A-lanthana, Ta-for-La substitution
functional: r2SCAN with HSE06 band edges
remark: further charges may be stable
transition level above valence band (+2/+1): 4.24 eV
transition level below conduction band (+2/+1): 1.05 eV
transition level above valence band (+1/0): 4.32 eV
transition level below conduction band (+1/0): 0.97 eV
transition level above valence band (0/-2): 4.60 eV
transition level below conduction band (0/-2): 0.68 eV

MgSiAsP [I212121], P vacancy
functional: r2SCAN with HSE06 band edges
remark: further charges may be stable
emission width at 300 K (electron capture at charge +1): 0.39 eV

Pr2Ti2O5S2 [I4/mmm], (107) surface, ending in S over PrO, Ti, S, O, O, O, PrO and Ti, from the bulk band edges
functional: DFT (r2SCAN)
remark: 4f levels left out
ionization potential: 6.62 eV

(101̄1)-oriented 4H-Mn₂SrBaO₆ surface, outermost layer BaO₂ (out of BaO₃), subsurface Sr, from the bulk band edges
functional: hybrid DFT (HSE06)
electron affinity: 2.00 eV

ZrGeₓSi₁₋ₓO₄ (x = 0.75) [I4₁/a, no. 88], randomly mixed alloy
functional: hybrid DFT (HSE06)
computed band gap: 5.83 eV

rhombohedral V₃TiTe₈ [R3̄m, no. 166]
functional: r2SCAN+rVV10
layer net moment: 4.19 μB per formula unit
layer thickness between outermost nuclei: 3.46 Å
layer strain when freed: 0.0 %
layer spacing in the crystal: 6.94 Å
shortest contact between layers: 4.07 Å

(010)-oriented monoclinic IrCoCa₂O₆ surface [P2₁/c, no. 14], outermost layer O, subsurface O, pattern: 1 of 2 that end so
functional: r2SCAN+U
filled surface states above valence top: 0.42 eV
tensile surface stress averaged over directions: 0.4 N/m

(201̄)-oriented monoclinic CrCaOTe₂ surface [C2/m, no. 12], outermost layer half a layer of Te, subsurface half a layer of Cr, half a layer of Te and Te
functional: DFT (r2SCAN)
outer atoms move out from slab middle (Te): -0.14 Å

tetragonal Bi₂NdO₄Br [P4/mmm, no. 123], Se-for-Br substitution
functional: r2SCAN with HSE06 band edges
remark: further charges may be stable; 4f levels left out
transition level above valence band (0/-1): 1.11 eV
transition level below conduction band (0/-1): 1.03 eV

monoclinic AlTaO₄ (aluminum tantalate) [C2/m, no. 12], Ta self-interstitial
functional: DD-RSH-CAM
transition level above valence band (+5/+4): 3.25 eV
transition level below conduction band (+5/+4): 4.21 eV
transition level above valence band (+4/+3): 3.91 eV
transition level below conduction band (+4/+3): 3.56 eV
transition level above valence band (+3/+2): 5.05 eV
transition level below conduction band (+3/+2): 2.42 eV

monoclinic zirconium dioxide, N–F defect pair (N_O–Fᵢ)
functional: hybrid DFT (HSE06)
remark: N_O–F_i can rearrange into a lower defect; F_i can rearrange into a lower defect
binding energy (positive if they attract) (Fermi level at mid-gap): -0.10 eV
binding energy (positive if they attract) (Fermi level at the conduction band's bottom): -0.10 eV

Sr2CaTeO6 [P21/c], (10-1) surface, ending in O over O and O
functional: DFT (r2SCAN)
computed gap at face: 1.75 eV

CuAu-I ordered InGaAs2 [P-4m2], Te on As's site, an ordered alloy
functional: hybrid DFT (HSE06)
remark: shallow levels aren't counted
only stable charge: 1 e

tetragonal Cu₂BaO₂ [I4₁/amd, no. 141], O vacancy
functional: r2SCAN with HSE06 band edges
remark: further charges may be stable
unpaired electrons (charge +1): 1
unpaired electrons (charge 0): 0.00

ZnWO3F2 [Cmcm], Li on Zn's site
functional: r2SCAN with HSE06 band edges
remark: further charges may be stable
unpaired electrons (charge 0): 1
unpaired electrons (charge -1): 0.00

(101)-oriented rutile tin dioxide surface [P4₂/mnm, no. 136], outermost layer O, subsurface Sn, from the bulk band edges
functional: DFT (r2SCAN)
electron affinity: 6.00 eV
lab value: SnO2 (P42/mnm): electron affinity = 4.8 eV